DFT results

At the HSEsol level, a (110)-oriented film of PtNiAl2 (about 8 Å thick, with Fe for the outermost Al) shows a magnetization M of 1.07 μ_B/atom.
At the optB86b-vdW level, the (110) facet of MgYPdAu (F-43m, cubic) (11.9 Å film) shows a DOS within ~0.2 eV of EF of 0.627 states/eV per atom.
According to HSEsol, RuNi (P3m1, trigonal) has a DOS within ~0.2 eV of EF of 0.667 states/eV per atom.
According to r2SCAN meta-GGA, AgBC4PN3 (R3m) (remark: doubtful) has a reciprocal of the direction-averaged inverse hole effective mass of 2.191 mₑ.